Calculated properties

r²SCAN predicts that a (11-20) slab of Pt-Pd-Ni compound PtPdNi2 in R3m, #160 (5.3 Å film) has a work function Φ of 4.75 eV.

As measured, RuO2 (P42/mnm) has a work function of 4.9 eV. GGA-PBEsol predicts that the (100) surface of RuO2 in C2/m (20.7 Å film) has a work function Φ of 5.65 eV.

GGA-PBEsol gives a (010) slab of calcium platinum silicide CaPtSi in Pnma, #62 (6.5 Å film) a work function Φ of 3.45 eV.

GGA-PBEsol gives a (100) slab of Mg-La-Cu-Al compound MgLaCu2Al in I-4m2, #119 (4.1 Å film) a work function Φ of 3.21 eV.

HSE predicts that the (001) surface of Pd8AuIn2 in Immm (18.0 Å film) has a work function Φ of 4.71 eV.

GGA-PBEsol gives the (11-20) surface of FeIr2 in P-3m1 (6.7 Å film) a work function Φ of 4.71 eV.

WC predicts that the (010) surface of Sc5HfZn6 in Cmmm (14.0 Å film) has a work function Φ of 2.97 eV.

HSE gives a (110) slab of scandium hafnium germanide ScHfGe4 in Amm2, #38 (8.0 Å film) a work function Φ of 4.22 eV.

r²SCAN predicts that a (110) slab of Hf-Pd-Ag-Al compound HfPdAgAl in F-43m, #216 (11.4 Å film) has a work function Φ of 4.18 eV.

r²SCAN predicts that a (100) slab of Ca-Ag compound Ca3Ag2 in P4/mbm, #127 (12.0 Å film) has a work function Φ of 2.92 eV.

HSE gives the (100) surface of Ti2Se in C2/m (13.7 Å film) a work function Φ of 4.23 eV.

GGA-PBEsol predicts that the (10-10) surface of MgCu2In in P63/mmc (11.3 Å film) has a work function Φ of 4.00 eV.

r2SCAN+SOC gives a (10-10) slab of V-Sn compound VSn in P6/mmm, #191 (12.5 Å film) a work function Φ of 4.18 eV.

MS-B86bl gives a (001) slab of Ca-Mg-Cu compound CaMg2Cu2 in C2/m, #12 (10.0 Å film) a work function Φ of 3.25 eV.

HSE predicts that a (010)-oriented slab of Au-Ag-Sn compound Au6Ag5Sn (about 9 Å thick ({11-20} on the underlying hexagonal axes)) has a work function Φ of 4.32 eV.

r²SCAN predicts that a (11-20) slab of Ru-Co compound RuCo3 in P-6m2, #187 (3.8 Å film) has a work function Φ of 4.42 eV.

MVS gives a (110) slab of Ti-Ni-Zn-In compound TiNiZnIn in F-43m, #216 (4.4 Å film) a work function Φ of 4.44 eV.

MVS gives a sheet of PtInF6 in C2/m (2 layers) a work function Φ of 6.39 eV.

HSE predicts that the (100) surface of CoNbGe2 in P4/nmm (3.7 Å film) has a work function Φ of 4.34 eV.

r2SCAN+rVV10 gives a (110) slab of Zr-Cu-Ga compound ZrCuGa in F-43m, #216 (6.3 Å film) a work function Φ of 4.15 eV.

GGA-PBEsol predicts that the (110) surface of CaNbRh2 in P4/mmm (6.7 Å film) has a work function Φ of 3.71 eV.

GGA-PBEsol gives a (100) slab of Sr-Ag compound SrAg4 in I4/mmm, #139 (8.6 Å film) a work function Φ of 3.44 eV.

r²SCAN predicts that a (100) slab of Nb-Pt-Pd compound NbPtPd4 in Cmmm, #65 (7.8 Å film) has a work function Φ of 4.78 eV.

r²SCAN predicts that a 2D form of CoTeS (remark: doubtful) has a work function Φ of 4.50 eV.

HSE gives a (10-10) slab of scandium copper zinc silicide Sc3CuZn3Si2 in P-62m, #189 (11.1 Å film) a work function Φ of 3.42 eV.

GGA-PBEsol predicts that a (10-10) slab of Pd-Ni compound PdNi5 in P-62m, #189 (3.8 Å film) has a work function Φ of 4.56 eV.

r²SCAN gives the (110) surface of TaO2 in I41/a (10.2 Å film) a work function Φ of 3.50 eV.

BEEF-vdW gives the (11-20) surface of Hf2ZrNbN3 in R3m (6.3 Å film) a work function Φ of 3.62 eV.

r2SCAN+rVV10 gives a 2D form of chromium gallium sulfide CrGa2S4 in P-3m1, #164 (1 layer) (remark: doubtful) a work function Φ of 3.68 eV.

HSEsol gives a (11-20) slab of Mg-Zn-Ga compound MgZnGa in P-6m2, #187 (8.7 Å film) a work function Φ of 4.30 eV.

r2SCAN+SOC predicts that the (110) surface of MoAs2 in Cmc21 (9.3 Å film) has a work function Φ of 4.93 eV.

r2SCAN+rVV10 gives a (001) slab of Au-Cu-Al compound AuCu3Al2 in I41/amd, #141 (23.0 Å film) a work function Φ of 4.69 eV.